Simulation summary

trigonal MoSe₃TeZr in P3m1, No. 156, at 4 GPa
functional: LDA+SOC
D(E) averaged from about 0.2 eV below to about 0.2 eV above E_F: 0.513 states/eV per atom

rhombohedral niobium indium carbide in R-3m, No. 166, on the lattice of Zr2InC
functional: TM
D(E) averaged from about 0.2 eV below to about 0.2 eV above E_F: 0.640 states/eV per atom
mean carrier speed at the Fermi energy: 3.656 10⁵ m/s

tetragonal AuGaNi₂ in P4/mmm, No. 123, +1.2% biaxial strain in the (001) plane
functional: r²SCAN
D(E) averaged from about 0.2 eV below to about 0.2 eV above E_F: 0.429 states/eV per atom
mean carrier speed at the Fermi energy: 2.367 10⁵ m/s
total energy per atom referenced to zero strain: 1.879 meV atom⁻¹
mean in-plane stress σ_∥ (positive = tensile): 2.020 GPa

cubic CuNiScY in F-43m, No. 216
functional: SCAN
D(E) averaged from about 0.2 eV below to about 0.2 eV above E_F: 0.698 states/eV per atom
mean carrier speed at the Fermi energy: 4.945 10⁵ m/s

rhombohedral AgNi₄ in R-3m, No. 166
functional: r²SCAN
D(E) averaged from about 0.2 eV below to about 0.2 eV above E_F: 1.109 states/eV per atom
spin polarisation near the Fermi level: -73.51 %
Hill-averaged shear modulus G_H: 72.59 GPa
Hill Young's modulus E_H: 191.8 GPa
elastic stiffness constant C11: 315.0 GPa
elastic stiffness constant C12: 137.7 GPa

tetragonal CGe₂Si in P-4m2, No. 115
functional: HSE
D(E) averaged from about 0.2 eV below to about 0.2 eV above E_F: 0.013 states/eV per atom

tetragonal AgIn₄LaMg in P4/mmm, No. 123
functional: WC
D(E) averaged from about 0.2 eV below to about 0.2 eV above E_F: 0.442 states/eV per atom

NiRh5 in P-6m2
functional: HSE
D(E) averaged from about 0.2 eV below to about 0.2 eV above E_F: 0.635 states/eV per atom
spin polarisation near the Fermi level: -18.68 %
largest local magnetic moment (spin contribution): 1.457 μB

Ca3Zn in Pm-3m, on the lattice of Ca3Mg
functional: HISS
D(E) averaged from about 0.2 eV below to about 0.2 eV above E_F: 0.735 states/eV per atom

Ti3RuRh2 in P4/mmm
functional: rev-vdW-DF2+SOC
D(E) averaged from about 0.2 eV below to about 0.2 eV above E_F: 1.043 states/eV per atom

cubic ordered Ta₃Al₀.₅Ga₀.₅ in Pm-3, No. 200
functional: BEEF-vdW
D(E) averaged from about 0.2 eV below to about 0.2 eV above E_F: 1.355 states/eV per atom

Hf2SSe2Te in P3m1
functional: DFT-LDA
D(E) averaged from about 0.2 eV below to about 0.2 eV above E_F: 0.221 states/eV per atom

cubic Br₆Cs₂RbW in Fm-3m, No. 225
functional: GGA-PBEsol
D(E) averaged from about 0.2 eV below to about 0.2 eV above E_F: 1.306 states/eV per atom
elastic stiffness constant C11: 44.26 GPa
elastic stiffness constant C12: 3.40 GPa
elastic stiffness constant C44: -0.38 GPa

tetragonal BaIr₂Sb₂ in I4/mmm, No. 139
functional: SCAN+rVV10
D(E) averaged from about 0.2 eV below to about 0.2 eV above E_F: 0.509 states/eV per atom

BaPd2Si in R-3m
functional: GGA-PBEsol
D(E) averaged from about 0.2 eV below to about 0.2 eV above E_F: 0.590 states/eV per atom
mean carrier speed at the Fermi energy: 5.740 10⁵ m/s
Hill-averaged shear modulus G_H: 22.18 GPa
Hill Young's modulus E_H: 60.34 GPa
elastic stiffness constant C11: 123.0 GPa
elastic stiffness constant C12: 66.55 GPa

cubic Al₄CaZn in F-43m, No. 216, on the lattice of CaMgAl4
functional: WC
D(E) averaged from about 0.2 eV below to about 0.2 eV above E_F: 0.477 states/eV per atom

tetragonal Au₂CuIn in I4/mmm, No. 139
functional: GGA-PBEsol
D(E) averaged from about 0.2 eV below to about 0.2 eV above E_F: 0.278 states/eV per atom
mean carrier speed at the Fermi energy: 13.22 10⁵ m/s
Hill-averaged shear modulus G_H: 19.32 GPa
Hill Young's modulus E_H: 55.38 GPa
elastic stiffness constant C11: 154.9 GPa
elastic stiffness constant C12: 120.8 GPa

CsCl-type RhIn in Pm-3m, +1.6% biaxial strain in the (110) plane, other dimensions held
functional: HSE
D(E) averaged from about 0.2 eV below to about 0.2 eV above E_F: 0.440 states/eV per atom
mean carrier speed at the Fermi energy: 5.053 10⁵ m/s
total energy per atom referenced to zero strain: 9.635 meV atom⁻¹
mean in-plane stress σ_∥ (positive = tensile): 5.517 GPa

CrIn4 in Im-3m
functional: PBEsol+SOC
D(E) averaged from about 0.2 eV below to about 0.2 eV above E_F: 0.195 states/eV per atom

tetragonal B₂Ta₃ in P4/mbm, No. 127
functional: DFT-LDA
D(E) averaged from about 0.2 eV below to about 0.2 eV above E_F: 0.265 states/eV per atom

TiTa2Mo in Fm-3m, on the lattice of TiV2Mo
functional: WC
D(E) averaged from about 0.2 eV below to about 0.2 eV above E_F: 1.178 states/eV per atom
mean carrier speed at the Fermi energy: 5.556 10⁵ m/s

Hf4ZnGaN2 in P-6m2
functional: WC
D(E) averaged from about 0.2 eV below to about 0.2 eV above E_F: 0.304 states/eV per atom

Zr2WNi in P4/mmm
functional: GGA-PBEsol
D(E) averaged from about 0.2 eV below to about 0.2 eV above E_F: 0.870 states/eV per atom
mean carrier speed at the Fermi energy: 3.538 10⁵ m/s
Hill-averaged shear modulus G_H: 49.95 GPa
Hill Young's modulus E_H: 135.6 GPa
elastic stiffness constant C11: 232.5 GPa
elastic stiffness constant C12: 145.3 GPa

GaBNSb in P3m1, +3.6% biaxial strain in the (0001) plane
functional: HISS
D(E) averaged from about 0.2 eV below to about 0.2 eV above E_F: 0.086 states/eV per atom